DFT results

CHCHCH* dissociation into C2H2* and CH* on the Al/Co-terminated CoAl(110) surface
functional: harmonic transition-state theory on rev-vdW-DF2
remark: this method missed its lab check on barriers
log10 of the forward rate constant in s⁻¹ (200 °C): 9.1
log10 of the forward rate constant in s⁻¹ (300 °C): 9.8
log10 of the forward rate constant in s⁻¹ (400 °C): 10.3
log10 of the backward rate constant in s⁻¹ (300 °C, per site at unit coverages): 2.2

conversion of adsorbed CH3CH2C(O)CHCCHC and adsorbed oxygen into adsorbed CH3CH2C(O)CHCCC and adsorbed OH on Ir(211)
functional: harmonic transition-state theory on RPBE//rev-vdW-DF2
log10 of the forward rate constant in s⁻¹ (200 °C, per site at unit coverages): -5.6
log10 of the forward rate constant in s⁻¹ (300 °C, per site at unit coverages): -2.1
log10 of the forward rate constant in s⁻¹ (400 °C, per site at unit coverages): 0.3
log10 of the backward rate constant in s⁻¹ (300 °C, per site at unit coverages): -0.5

the reaction CH2CO* → CH2* + CO* on Si-terminated CoSi2(111)
functional: harmonic transition-state theory on r2SCAN+rVV10//rev-vdW-DF2
remark: the same calculation in rev-vdW-DF2 missed its lab check on barriers
log10 of the forward rate constant in s⁻¹ (200 °C): 1.9
log10 of the forward rate constant in s⁻¹ (300 °C): 4.0
log10 of the forward rate constant in s⁻¹ (400 °C): 5.5
log10 of the backward rate constant in s⁻¹ (300 °C, per site at unit coverages): 0.8
log10 of the reaction probability per collision from the gas (300 °C): 0.0

the reaction cyclo[C(CH2CH)CH(O)CHCHCHCH]* → cyclo[C(CHCH)CH(O)CHCHCHCH]* + H* on Ru(10-11)
functional: harmonic transition-state theory on optB88-vdW//rev-vdW-DF2
remark: the same calculation in rev-vdW-DF2 missed its lab check on barriers
log10 of the forward rate constant in s⁻¹ (200 °C): 9.9
log10 of the forward rate constant in s⁻¹ (300 °C): 10.5
log10 of the forward rate constant in s⁻¹ (400 °C): 10.9
log10 of the backward rate constant in s⁻¹ (300 °C, per site at unit coverages): 5.1

reaction Al(N(CH3)2)3Br* → Al(N(CH3)2)2Br* + N(CH3)2* on Al-terminated γ-TiAl(110)
functional: harmonic transition-state theory on rev-vdW-DF2
remark: this method missed its lab check on barriers
log10 of the forward rate constant in s⁻¹ (200 °C): 7.5
log10 of the forward rate constant in s⁻¹ (300 °C): 8.5
log10 of the forward rate constant in s⁻¹ (400 °C): 9.2
log10 of the backward rate constant in s⁻¹ (300 °C, per site at unit coverages): 2.3

the reaction SiH2Cl* → SiH2* + Cl* on Si-terminated hexagonal MoSi2(10-11)
functional: harmonic transition-state theory on r2SCAN+rVV10//rev-vdW-DF2
remark: the same calculation in rev-vdW-DF2 missed its lab check on barriers; a pose with a barely broken bond is lower; the path may rise further; only an estimate, as no saddle converged
log10 of the forward rate constant in s⁻¹ (200 °C): 11.8
log10 of the forward rate constant in s⁻¹ (300 °C): 11.8
log10 of the forward rate constant in s⁻¹ (400 °C): 11.9

cleavage of hydrogen from surface-bound SiH2I2, with SiHI2 and H both staying adsorbed, on NbSi2(10-12) terminated by silicon
functional: harmonic transition-state theory on r2SCAN+rVV10//rev-vdW-DF2
remark: the same calculation in rev-vdW-DF2 missed its lab check on barriers; an adsorbate has partly split; it probably has a faster way to split; no saddle, as the path falls straight to the products; further bonds break past the saddle
log10 of the forward rate constant in s⁻¹ (200 °C): 11.7
log10 of the forward rate constant in s⁻¹ (300 °C): 11.9
log10 of the forward rate constant in s⁻¹ (400 °C): 12.1

the reaction cyclo[CH2CH2CH2CH2CH]* → cyclo[CH2CH2CH2CHCH]* + H* on Al-terminated RuAl(100)
functional: harmonic transition-state theory on r2SCAN+rVV10//rev-vdW-DF2
remark: the same calculation in rev-vdW-DF2 missed its lab check on barriers
log10 of the forward rate constant in s⁻¹ (200 °C): 1.9
log10 of the forward rate constant in s⁻¹ (300 °C): 3.9
log10 of the forward rate constant in s⁻¹ (400 °C): 5.3
log10 of the backward rate constant in s⁻¹ (300 °C, per site at unit coverages): 8.4

the reaction Rh(acac)2* + H* → Rh(acac)* + Hacac* on Si-terminated MnP-type RhSi(011) (axes b < a < c), Hacac: acetylacetone (enol), acac: acetylacetonate
functional: harmonic transition-state theory on RPBE//rev-vdW-DF2
log10 of the forward rate constant in s⁻¹ (200 °C, per site at unit coverages): -1.9
log10 of the forward rate constant in s⁻¹ (300 °C, per site at unit coverages): 0.7
log10 of the forward rate constant in s⁻¹ (400 °C, per site at unit coverages): 2.5
log10 of the backward rate constant in s⁻¹ (300 °C, per site at unit coverages): 2.6

CH3OH(a) → CH3(a) + OH(a) on the Si-terminated (111) surface of TiSi2 with the C54 structure
functional: harmonic transition-state theory on rev-vdW-DF2
remark: this method missed its lab check on barriers; a structure isn't fully relaxed
log10 of the forward rate constant in s⁻¹ (200 °C): 4.2
log10 of the forward rate constant in s⁻¹ (300 °C): 5.9
log10 of the forward rate constant in s⁻¹ (400 °C): 7.2
log10 of the backward rate constant in s⁻¹ (300 °C, per site at unit coverages): -5.4
log10 of the reaction probability per collision from the gas (300 °C): -6.7

CH2CHCH2(ads) → CH2CHCH(ads) + H(ads) on the Ni(111) surface
functional: harmonic transition-state theory on rev-vdW-DF2
remark: this method missed its lab check on barriers
log10 of the forward rate constant in s⁻¹ (200 °C): 8.3
log10 of the forward rate constant in s⁻¹ (300 °C): 9.1
log10 of the forward rate constant in s⁻¹ (400 °C): 9.7
log10 of the backward rate constant in s⁻¹ (300 °C, per site at unit coverages): 8.5

the reaction Rh(EtCp)(cod)* → Rh(cod)* + (EtCp)* on Rh(211), cod: 1,5-cyclooctadiene
functional: harmonic transition-state theory on RPBE//rev-vdW-DF2
remark: the barrier may be far too high, as the path may not begin at the reactant's lowest pose; the reactant is unbound in this method, so this means little
log10 of the forward rate constant in s⁻¹ (200 °C): 9.4
log10 of the forward rate constant in s⁻¹ (300 °C): 10.1
log10 of the forward rate constant in s⁻¹ (400 °C): 10.6

the reaction Al(CH3)2I* → Al(CH3)I* + CH3* on Mo(321)
functional: harmonic transition-state theory on rev-vdW-DF2
remark: this method missed its lab check on barriers; the saddle is mainly another motion than the bond's breaking; a reactant or product has no intact minimum; further bonds break past the saddle
log10 of the forward rate constant in s⁻¹ (200 °C): 12.5
log10 of the forward rate constant in s⁻¹ (300 °C): 12.5
log10 of the forward rate constant in s⁻¹ (400 °C): 12.6
log10 of the reaction probability per collision from the gas (300 °C): 0.0

reaction tmm* → CH2C(CH)CH2* + H* on Si-terminated tetragonal WSi2(112), tmm: trimethylenemethane
functional: harmonic transition-state theory on optB88-vdW//rev-vdW-DF2
remark: the same calculation in rev-vdW-DF2 missed its lab check on barriers
log10 of the forward rate constant in s⁻¹ (200 °C): -0.2
log10 of the forward rate constant in s⁻¹ (300 °C): 2.1
log10 of the forward rate constant in s⁻¹ (400 °C): 3.7
log10 of the backward rate constant in s⁻¹ (300 °C, per site at unit coverages): 3.4

OOH(ads) → O2(ads) + H(ads) on the W(110) surface
functional: harmonic transition-state theory on rev-vdW-DF2
remark: this method missed its lab check on barriers; only an estimate, as no saddle converged
log10 of the forward rate constant in s⁻¹ (200 °C): 11.3
log10 of the forward rate constant in s⁻¹ (300 °C): 11.5
log10 of the forward rate constant in s⁻¹ (400 °C): 11.8

cleavage of hydrogen from surface-bound CH3CH, with CH3C and H both staying adsorbed, on NiSi2(111) terminated by silicon
functional: harmonic transition-state theory on RPBE//rev-vdW-DF2
log10 of the forward rate constant in s⁻¹ (200 °C): -2.1
log10 of the forward rate constant in s⁻¹ (300 °C): 0.6
log10 of the forward rate constant in s⁻¹ (400 °C): 2.5
log10 of the backward rate constant in s⁻¹ (300 °C, per site at unit coverages): 4.2

H abstraction from adsorbed AlH3(N(CH3)3), giving AlH2(N(CH3)3)* + H*, on Al/Rh-terminated RhAl(110)
functional: harmonic transition-state theory on rev-vdW-DF2
remark: this method missed its lab check on barriers; it probably has a faster way to split
log10 of the forward rate constant in s⁻¹ (200 °C): 12.9
log10 of the forward rate constant in s⁻¹ (300 °C): 13.0
log10 of the forward rate constant in s⁻¹ (400 °C): 13.0
log10 of the backward rate constant in s⁻¹ (300 °C, per site at unit coverages): 12.4
log10 of the reaction probability per collision from the gas (300 °C): 0.0

surface reaction C5H4(C2H5)* → cyclo[C(CHCH3)CHCHCHCH]* + H* on the (0001) facet of Co
functional: harmonic transition-state theory on optB88-vdW//rev-vdW-DF2
remark: the same calculation in rev-vdW-DF2 missed its lab check on barriers
log10 of the forward rate constant in s⁻¹ (200 °C): 8.7
log10 of the forward rate constant in s⁻¹ (300 °C): 9.4
log10 of the forward rate constant in s⁻¹ (400 °C): 9.9
log10 of the backward rate constant in s⁻¹ (300 °C, per site at unit coverages): 7.5

the reaction Pt(CH3)2(Cp)* → Pt(CH3)2* + (Cp)* on Si-terminated PtSi(011) (axes b < a < c)
functional: harmonic transition-state theory on optB88-vdW//rev-vdW-DF2
remark: the same calculation in rev-vdW-DF2 missed its lab check on barriers; the barrier may be far too high, as the path may not begin at the reactant's lowest pose
log10 of the forward rate constant in s⁻¹ (200 °C): 10.6
log10 of the forward rate constant in s⁻¹ (300 °C): 11.2
log10 of the forward rate constant in s⁻¹ (400 °C): 11.6

reaction of adsorbed MoO(OH)Br2 with adsorbed H to produce adsorbed MoOBr2 and H2O on the Mo/N-terminated (001) surface of β-Mo2N
functional: harmonic transition-state theory on RPBE//rev-vdW-DF2
remark: the saddle is only one stage's, and another may be higher; DFT didn't follow the whole path
log10 of the forward rate constant in s⁻¹ (200 °C, per site at unit coverages): -7.3
log10 of the forward rate constant in s⁻¹ (300 °C, per site at unit coverages): -3.7
log10 of the forward rate constant in s⁻¹ (400 °C, per site at unit coverages): -1.1
log10 of the backward rate constant in s⁻¹ (300 °C, per site at unit coverages): 7.4

cyclo[C(CCH)CCHCHCH]* → cyclo[C(CC)CCHCHCH]* + H* on Al/Ir-terminated IrAl(110)
functional: harmonic transition-state theory on r2SCAN+rVV10//rev-vdW-DF2
remark: the same calculation in rev-vdW-DF2 missed its lab check on barriers
log10 of the forward rate constant in s⁻¹ (200 °C): 0.1
log10 of the forward rate constant in s⁻¹ (300 °C): 2.4
log10 of the forward rate constant in s⁻¹ (400 °C): 4.1
log10 of the backward rate constant in s⁻¹ (300 °C, per site at unit coverages): 3.5

cyclo[C(C)CCHCHCH]* → CHCHCHC(C)C* on the Ni/Si-terminated (111) surface of NiSi
functional: harmonic transition-state theory on r2SCAN+rVV10//rev-vdW-DF2
remark: the same calculation in rev-vdW-DF2 missed its lab check on barriers; the surface itself rearranges
log10 of the forward rate constant in s⁻¹ (200 °C): -6.8
log10 of the forward rate constant in s⁻¹ (300 °C): -3.3
log10 of the forward rate constant in s⁻¹ (400 °C): -0.8

RuH(PF3)4* ⟶ RuH(PF3)3* + PF3* dissociation on the mixed Ru/Si-terminated (110) facet of RuSi (CsCl type)
functional: harmonic transition-state theory on r2SCAN+rVV10//rev-vdW-DF2
remark: the same calculation in rev-vdW-DF2 missed its lab check on barriers; no saddle was found on the path
log10 of the forward rate constant in s⁻¹ (200 °C): 10.9
log10 of the forward rate constant in s⁻¹ (300 °C): 11.4
log10 of the forward rate constant in s⁻¹ (400 °C): 11.8
log10 of the backward rate constant in s⁻¹ (300 °C, per site at unit coverages): -10.8

reaction TaF* + H* → Ta* + HF* on N-terminated ε-TaN(10-11)
functional: harmonic transition-state theory on RPBE//rev-vdW-DF2
remark: freeing the products takes more than this barrier; a reactant or product has no intact minimum
log10 of the forward rate constant in s⁻¹ (200 °C, per site at unit coverages): -23.5
log10 of the forward rate constant in s⁻¹ (300 °C, per site at unit coverages): -17.0
log10 of the forward rate constant in s⁻¹ (400 °C, per site at unit coverages): -12.4

dissociation of adsorbed CO2 into adsorbed CO and O on the Al/Ni-terminated NiAl(110) surface
functional: harmonic transition-state theory on rev-vdW-DF2
remark: this method missed its lab check on barriers
log10 of the forward rate constant in s⁻¹ (200 °C): 6.6
log10 of the forward rate constant in s⁻¹ (300 °C): 7.8
log10 of the forward rate constant in s⁻¹ (400 °C): 8.7
log10 of the backward rate constant in s⁻¹ (300 °C, per site at unit coverages): 1.5
log10 of the reaction probability per collision from the gas (300 °C): -2.5

TaCl5* + AlCl2* -> TaCl4* + AlCl3* on Al-terminated Al3Ta (110)
functional: harmonic transition-state theory on optB88-vdW//rev-vdW-DF2
remark: the same calculation in rev-vdW-DF2 missed its lab check on barriers
log10 of the forward rate constant in s⁻¹ (200 °C, per site at unit coverages): 11.3
log10 of the forward rate constant in s⁻¹ (300 °C, per site at unit coverages): 11.4
log10 of the forward rate constant in s⁻¹ (400 °C, per site at unit coverages): 11.5

elementary step Cu(C2H5)* + * → Cu(C2H4)* + H* on θ-CuAl2(001) with Al termination
functional: harmonic transition-state theory on optB88-vdW//rev-vdW-DF2
remark: the same calculation in rev-vdW-DF2 missed its lab check on barriers; the barrier may be too low, as DFT didn't follow the whole path
log10 of the forward rate constant in s⁻¹ (200 °C): 3.9
log10 of the forward rate constant in s⁻¹ (300 °C): 5.4
log10 of the forward rate constant in s⁻¹ (400 °C): 6.5
log10 of the backward rate constant in s⁻¹ (300 °C, per site at unit coverages): 6.6

elementary step Si3H8* → SiH3SiHSiH3* + H* on the Si-terminated (210) surface of TiSi (cell with b < c < a)
functional: harmonic transition-state theory on optB88-vdW//rev-vdW-DF2
remark: the same calculation in rev-vdW-DF2 missed its lab check on barriers; an adsorbate has partly split; it probably has a faster way to split
log10 of the forward rate constant in s⁻¹ (200 °C): 7.2
log10 of the forward rate constant in s⁻¹ (300 °C): 8.3
log10 of the forward rate constant in s⁻¹ (400 °C): 9.0